{"formula": "amorphous In-Ga oxide (In:Ga = 1:5)", "case": "In atom (bonded to 5 O; to 6 O without the defect; 2.23 Å from the defect) at an O vacancy holding one H (charge +1; as H on metal; the missing O was bonded to 1 In and 2 Ga; nearest metals Ga at 1.8 Å, In at 2.2 Å, Ga at 2.3 Å, Ga at 3.4 Å and Ga at 3.7 Å)", "xc": "HSE06 on r²SCAN geometries", "remark": "such values missed their lab check, which had only other elements; a learned potential made the glass", "¹¹⁵In nuclear quadrupole coupling constant (C_Q) [MHz]": 366}
{"formula": "MoOCl₄ adsorbed on Si-terminated t-MoSi₂(112)", "xc": "rev-vdW-DF2", "remark": "the surface itself rearranges", "minimum adsorbate–surface Mo–Si distance [Å]": 2.65, "minimum Mo-Mo bond length between adsorbate and surface [Å]": 3.44, "minimum adsorbate–surface Cl–Si distance [Å]": 2.17, "longest molybdenum-chlorine bond length in the adsorbate [Å]": 2.77, "intra-adsorbate Mo–O bond length [Å]": 1.68}
{"formula": "HCl/Si(100) at a coverage of 1.7 HCl per nm² (starting from the clean p(2×2) buckled-dimer surface)", "case": "recoil ejection of Cl from the surface, 1.18 nm² slab at 0 K, outermost Cl launched along the outward normal, 1 bond to substrate Si", "xc": "RPBE on r²SCAN geometries", "remark": "the same calculation in r2SCAN missed its lab check on differences between elements' cohesive energies", "E_removal (neutral Cl to infinite separation, unrelaxed) [eV]": 3.88}
{"formula": "amorphous Al2O3 with 7.2 OH per nm²", "case": "reaction C5H10F3OSi* + H* → C5H11F3OSi at a full inhibitor layer of (dimethylamino)dimethyl(3,3,3-trifluoropropyl)silane (bound by SiMe2(C2H4CF3)(NMe2) + H* → SiC5H10F3* + C2H7N; 1.8 per nm²), 1.11 nm² cell", "xc": "transition-state theory on ωB97M-V//r²SCAN+rVV10", "remark": "r2SCAN+rVV10 missed its lab check on layers' densities and losses; one patch of a glass that a learned potential made; the slab has a lower form", "Arrhenius E_a of the forward reaction at 250 °C [eV]": 1.32, "log10 of the forward rate constant in s⁻¹ at 250 °C": -0.2, "log k_b (base 10, backward reaction, s⁻¹) at 250 °C": 12.3, "−k_B d ln k_des/d(1/T) of the gaseous product at 250 °C [eV]": 1.26, "lg(k_des/s⁻¹) for gaseous product desorption, T = 250 °C": 7.5}